Within RPBE, (011)-twinned MnP-type NiSi with Si replaced by Ti at the twin boundary (areal solute density 1.51 atoms/nm²) (remark: not checked against measurements; the solute's site lies off the boundary plane) is found to have a lowest segregation energy relative to the same kind of site in bulk NiSi (negative if bound) of 0.05 eV.